DFT (PBE) gives ScAl₃N₄ (Cm, #8) a mean electron effective mass of 0.32 m_e.
DFT (PBE) gives Cd₃ZnSe₂Te₂ (Cm, #8) (-3% uniaxial strain parallel to [001]) a mean electron effective mass of 0.06 m_e.
DFT-LDA gives CdZn₃S₂Te₂ (P4̄m2, #115) ((001) plane strained biaxially by +0.8%) a mean electron effective mass of 0.10 m_e.
DFT (PBEsol) gives FeGa₃ (P4₂/mnm, #136) ((001) plane strained biaxially by -1.2%) a mean electron effective mass of 0.83 m_e.
DFT (PBEsol) gives Mg₄ZnO₅ (C2/m, #12) a mean electron effective mass of 0.31 m_e.
optB88-vdW predicts that BiSbS3 (C2) (+1% biaxial strain in the (001) plane) has a mean electron effective mass of 0.32 m_e.
r2SCAN+rVV10 gives alpha-TiNBr (Pmmn, #59) ((001) plane strained biaxially by +1.5%) (remark: doubtful) a mean electron effective mass of 0.36 m_e.
r2SCAN meta-GGA gives B₃AlN₂P₂ (P3m1, #156) (remark: doubtful) a mean electron effective mass of 0.29 m_e.